Calculated properties

tetragonal AgPbCuHgTe4 in No. 82 | r2SCAN+rVV10 | bulk modulus K 46 GPa